Computed values

ScPtPdZn [No. 119] by HSE06 hybrid DFT → DOS near EF (about ±0.2 eV) 0.277 states/eV per atom, mean Fermi speed 7.670 10⁵ m/s
TiGaSi [Cmcm], +2.4% biaxial strain in the (001) plane by r2SCAN meta-GGA → DOS near EF (about ±0.2 eV) 0.483 states/eV per atom, energy difference ΔE with respect to the unstrained lattice 11.22 meV atom⁻¹, mean in-plane normal stress in the tension-positive convention 4.789 GPa
PrPt5 [No. 191] by WC → DOS near EF (about ±0.2 eV) 3.050 states/eV per atom, spin polarization P close to the Fermi level 79.49 %, largest on-site spin moment 1.925 Bohr magnetons
NbRh4Al5 [P4/mmm] by GGA-PBEsol → DOS near EF (about ±0.2 eV) 0.308 states/eV per atom, Hill-averaged shear modulus GH 102.4 GPa, Hill-averaged Young's modulus 261.6 GPa, stiffness matrix element C11 336.6 GPa, stiffness matrix element C12 120.2 GPa, stiffness matrix element C13 144.3 GPa
ScY3Ag2 [No. 123], lattice fixed to that of LaY3Ag2 by AM05 → DOS near EF (about ±0.2 eV) 1.188 states/eV per atom
Co4PtNi [P6/mmm], at 12 GPa by MS-B86bl → DOS near EF (about ±0.2 eV) 0.762 states/eV per atom, spin polarization P close to the Fermi level -64.55 %, largest on-site spin moment 1.952 Bohr magnetons
Mo2Si3C5 [No. 160] by revTPSS → DOS near EF (about ±0.2 eV) 0.354 states/eV per atom
CaIrRuGe2 [No. 119] by HISS+SOC → DOS near EF (about ±0.2 eV) 0.333 states/eV per atom
Mg2NbPd3 [No. 123] by r2SCAN meta-GGA → DOS near EF (about ±0.2 eV) 0.381 states/eV per atom
In2BP2Sb [P3m1] by PBEsol+D3(BJ) (remark: doubtful) → DOS near EF (about ±0.2 eV) 0.292 states/eV per atom
BaAgGa3 [No. 107], under biaxial strain of +2.4% in the (001) plane by GGA-PBEsol (remark: doubtful) → DOS near EF (about ±0.2 eV) 0.451 states/eV per atom, energy difference ΔE with respect to the unstrained lattice 5.643 meV atom⁻¹
Mg4La2AlInO2 [I4/mmm] by vdW-DF-C09 → DOS near EF (about ±0.2 eV) 0.242 states/eV per atom